Q: What does a mean-field microkinetic model on rev-vdW-DF2 (worse than guessing on published processes) give for thermal ALD of RhSi on silicon-terminated RhSi(011) (MnP structure type, b < a < c) with [RhCl(CO)<sub>2</sub>]2 as the precursor followed by SiH<sub>4</sub> as the co-reactant (doses: 10 Pa for 2 s then 100 Pa for 10 s, with 5 s purges) (remark: this model missed its lab check; growth from the precursor alone may be false; the model has no sink for the precursor's carbon, so any that stays limits growth; some by-products' volatility is assumed; saturation is unsure, as dense layers rebuild the surface; a dose's limit may be the assumed depth at some temperatures)?
A: The minimum ALD-window substrate temperature (50–400 °C scanned) is 225 °C.

Q: What does a mean-field microkinetic model on r2SCAN+rVV10//rev-vdW-DF2 (worse than guessing on published processes) give for thermal atomic layer deposition of rhodium on Rh(111) with Rh(EtCp)(chd) as the precursor and H<sub>2</sub>O<sub>2</sub> as the co-reactant (doses: 10 Pa for 2 s then 100 Pa for 10 s, with 5 s purges, chd: 1,3-cyclohexadiene) (remark: this model missed its lab check; depends on steps whose barriers are unknown; the model has no sink for the precursor's carbon, so any that stays limits growth; the slab's lower magnetic state isn't used)?
A: The minimum ALD-window substrate temperature (50–400 °C scanned) is 275 °C.

Q: What does a mean-field microkinetic model on r2SCAN+rVV10//rev-vdW-DF2 (worse than guessing on published processes) give for thermal-mode ALD Mo on Mo(110) (precursor: MoBr<sub>4</sub>, co-reactant: Si<sub>2</sub>H<sub>6</sub>) (doses: 10 Pa for 2 s then 100 Pa for 10 s, with 5 s purges) (remark: this model missed its lab check)?
A: The minimum ALD-window substrate temperature (50–400 °C scanned) is 375 °C.

Q: What does a mean-field microkinetic model on r2SCAN+rVV10//rev-vdW-DF2 (worse than guessing on published processes) give for Ru deposition on an Ru(10-15) substrate by thermal ALD with sequential exposures to Ru(MeNC(Me)NMe)2(CO)<sub>2</sub> and N<sub>2</sub>H<sub>4</sub> (doses: 10 Pa for 2 s then 100 Pa for 10 s, with 5 s purges, Me-amd: N,N'-dimethylacetamidinate) (remark: this model missed its lab check; every site acts as a step edge in the model; the precursor already loosens a ligand as it lands; the model has no sink for the precursor's carbon, so any that stays limits growth)?
A: The minimum ALD-window substrate temperature (50–400 °C scanned) is 300 °C.

Q: What does a mean-field microkinetic model on RPBE//rev-vdW-DF2 (worse than guessing on published processes) give for thermal atomic layer deposition of iridium on the Ir(111) surface with Ir(Me-amd)(CO)<sub>2</sub> followed by NH<sub>3</sub> and then H<sub>2</sub> (doses: 10 Pa for 2 s then 100 Pa for 10 s then 100 Pa for 10 s, with 5 s purges, Me-amd: N,N'-dimethylacetamidinate) (remark: this model missed its lab check; the model has no sink for the precursor's carbon, so any that stays limits growth; near this end, growth that counts as self-limited may still rise with the dose)?
A: The minimum ALD-window substrate temperature (50–400 °C scanned) is 375 °C.